We ran r2SCAN+rVV10 on PdPtP$_{4}$ (space group P2$_{1}$/c) and found that its calculated density is 7.55 g/cm3, its formation energy with respect to competing phases is 23 meV atom⁻¹ and its cohesive energy (E$_{coh}$) is 4.75 eV per atom. We ran r2SCAN on Sc$_{2}$Mg$_{3}$Ga$_{6}$Al$_{9}$ (space group R$\bar{3}$m) and found that its calculated density is 4.00 g/cm3, its formation energy with respect to competing phases is 68 meV atom⁻¹, its cohesive energy (E$_{coh}$) is 3.32 eV per atom and its N(E$_{F}$) is 0.34 per eV per atom. We ran r2SCAN+U on TaMoO4 (space group P2/c) and found that its calculated density is 7.95 g/cm3 and its formation energy with respect to competing phases is -62 meV atom⁻¹. When SrCaVMoO$_{6}$ (space group P4$_{2}$) is calculated with r2SCAN, the calculated density is 5.25 g/cm3, the formation energy with respect to competing phases is 13 meV atom⁻¹ and the cohesive energy (E$_{coh}$) is 5.97 eV per atom. When Fe$_{3}$Pd$_{5}$ (space group Cmmm) is calculated with r2SCAN, the calculated density is 10.30 g/cm3, the formation energy with respect to competing phases is 17 meV atom⁻¹, the cohesive energy (E$_{coh}$) is 4.44 eV per atom and the N(E$_{F}$) is 0.61 per eV per atom. We ran r2SCAN+rVV10 on Ca$_{2}$HfN$_{2}$ (space group R$\bar{3}$m) and found that its calculated density is 5.65 g/cm3, its formation energy with respect to competing phases is 88 meV atom⁻¹, its cohesive energy (E$_{coh}$) is 5.57 eV per atom and its N(E$_{F}$) is 0.31 per eV per atom. When PtSnO4 (space group P2/m) is calculated with r2SCAN, the calculated density is 9.10 g/cm3, the formation energy with respect to competing phases is 27 meV atom⁻¹ and the cohesive energy (E$_{coh}$) is 4.60 eV per atom. We ran r2SCAN+rVV10 on GaAlGeSiAs$_{2}$ (space group P3m1) and found that its calculated density is 4.34 g/cm3, its formation energy with respect to competing phases is 34 meV atom⁻¹ and its cohesive energy (E$_{coh}$) is 3.94 eV per atom. We ran r2SCAN+D4 on GeAs$_{2}$Te$_{2}$Se$_{2}$ (space group R$\bar{3}$m) and found that its calculated density is 5.95 g/cm3 and its formation energy with respect to competing phases is 54 meV atom⁻¹. We ran r2SCAN on Mg2Ni9Ge8 (space group P6/mmm) and found that its calculated density is 7.61 g/cm3, its formation energy with respect to competing phases is 36 meV atom⁻¹, its cohesive energy (E$_{coh}$) is 4.28 eV per atom and its N(E$_{F}$) is 0.27 per eV per atom. When Ca2Ge3Cl2F12 (space group P1) is calculated with r2SCAN+rVV10, the calculated density is 3.21 g/cm3, the formation energy with respect to competing phases is 45 meV atom⁻¹ and the cohesive energy (E$_{coh}$) is 4.49 eV per atom. We ran r2SCAN on FeCoBe$_{2}$ (space group Fm$\bar{3}$m) (non-spin-polarized) and found that its calculated density is 6.42 g/cm3, its cohesive energy (E$_{coh}$) is 4.17 eV per atom and its N(E$_{F}$) is 1.439 per eV per atom. We ran r2SCAN on Na$_{2}$As (space group I4/mcm) and found that its calculated density is 2.58 g/cm3, its formation energy with respect to competing phases is 113 meV atom⁻¹, its cohesive energy (E$_{coh}$) is 2.11 eV per atom and its N(E$_{F}$) is 0.37 per eV per atom. When Ni$_{3}$IrZn$_{4}$ (space group P4/mmm) is calculated with r2SCAN, the calculated density is 10.82 g/cm3, the formation energy with respect to competing phases is 14 meV atom⁻¹, the cohesive energy (E$_{coh}$) is 3.61 eV per atom and the N(E$_{F}$) is 0.41 per eV per atom. We ran r2SCAN on CsKTiMoN$_{4}$ (space group Pca2$_{1}$) and found that its calculated density is 4.17 g/cm3, its formation energy with respect to competing phases is -5 meV atom⁻¹ and its cohesive energy (E$_{coh}$) is 4.79 eV per atom. As measured, TeSeO4 (Cc) has a density of 4.927 g/cm³ (X-ray diffraction). When TeSeO$_{4}$ (space group P4$_{2}$/m) is calculated with r2SCAN+rVV10, the calculated density is 4.96 g/cm3, the formation energy with respect to competing phases is 25 meV atom⁻¹ and the cohesive energy (E$_{coh}$) is 3.67 eV per atom. As measured, InN (P63mc) has a density of 6.81 g/cm³ (298 K). As measured, InN (wurtzite, P63mc) has a cohesive energy of 3.98 eV per atom. We ran r2SCAN on InN (space group Pa$\bar{3}$) and found that its calculated density is 7.38 g/cm3, its formation energy with respect to competing phases is 240 meV atom⁻¹, its cohesive energy (E$_{coh}$) is 3.45 eV per atom and its N(E$_{F}$) is 0.01 per eV per atom. When MgAl$_{2}$GeAs$_{4}$ (space group I$\bar{4}$) is calculated with r2SCAN+rVV10, the calculated density is 3.98 g/cm3 and the cohesive energy (E$_{coh}$) is 3.65 eV per atom. We ran optB88-vdW on Mo$_{4}$Si$_{2}$P$_{7}$ (space group R3m) and found that its calculated density is 4.99 g/cm3, its formation energy with respect to competing phases is 27 meV atom⁻¹ and its N(E$_{F}$) is 0.28 per eV per atom. When CuPdO$_{2}$ (space group I4$_{1}$/amd) is calculated with r2SCAN+U, the calculated density is 7.18 g/cm3. We ran r2SCAN on SnAs$_{3}$ (space group Pnnm) and found that its calculated density is 5.09 g/cm3, its formation energy with respect to competing phases is 26 meV atom⁻¹ and its cohesive energy (E$_{coh}$) is 2.98 eV per atom. We ran r2SCAN on YSbO4 (space group P-1) and found that its calculated density is 6.08 g/cm3, its formation energy with respect to competing phases is -62 meV atom⁻¹ and its cohesive energy (E$_{coh}$) is 5.63 eV per atom. We ran r2SCAN on Ag2HgP8 (space group P21/c) and found that its calculated density is 4.97 g/cm3, its formation energy with respect to competing phases is 38 meV atom⁻¹ and its cohesive energy (E$_{coh}$) is 3.05 eV per atom. When BaMn2Ge2 (space group I4/mmm) is calculated with r2SCAN, the calculated density is 5.94 g/cm3, the formation energy with respect to competing phases is -60 meV atom⁻¹, the cohesive energy (E$_{coh}$) is 3.74 eV per atom and the N(E$_{F}$) is 0.18 per eV per atom. When Na$_{2}$VO$_{3}$ (space group Cmc2$_{1}$) is calculated with r2SCAN+U, the calculated density is 2.92 g/cm3. We ran r2SCAN on TiTaO$_{4}$ (space group P2$_{1}$/c) and found that its calculated density is 7.16 g/cm3, its formation energy with respect to competing phases is -5 meV atom⁻¹ and its cohesive energy (E$_{coh}$) is 7.14 eV per atom. We ran r2SCAN+U on 4H-BaSrMn$_{2}$O$_{6}$ and found that its calculated density is 5.86 g/cm3 and its formation energy with respect to competing phases is 2 meV atom⁻¹. As measured, MgO (Fm-3m) has a density of 3.58 g/cm³ (Irtran 5) and a cohesive energy of 1000 kJ/mol. When periclase (MgO) is calculated with r2SCAN, the calculated density is 3.63 g/cm3, the formation energy with respect to competing phases is -1584 meV atom⁻¹ and the cohesive energy (E$_{coh}$) is 5.26 eV per atom. We ran PBEsol on Hg$_{2}$Mo$_{2}$O$_{7}$ (space group P$\bar{1}$) and found that its calculated density is 5.86 g/cm3 and its formation energy with respect to competing phases is 37 meV atom⁻¹. We ran r2SCAN on VCoB$_{3}$ (space group Cmcm) and found that its calculated density is 6.14 g/cm3, its formation energy with respect to competing phases is -4 meV atom⁻¹, its cohesive energy (E$_{coh}$) is 6.17 eV per atom and its N(E$_{F}$) is 0.34 per eV per atom. We ran r2SCAN+rVV10 on In$_{2}$SnTa$_{2}$O$_{6}$ (space group C2/m) and found that its calculated density is 7.48 g/cm3, its formation energy with respect to competing phases is 102 meV atom⁻¹, its cohesive energy (E$_{coh}$) is 6.07 eV per atom and its N(E$_{F}$) is 0.11 per eV per atom. When CdInPS (space group P3m1) is calculated with r2SCAN, the calculated density is 4.70 g/cm3, the formation energy with respect to competing phases is 12 meV atom⁻¹ and the cohesive energy (E$_{coh}$) is 3.03 eV per atom.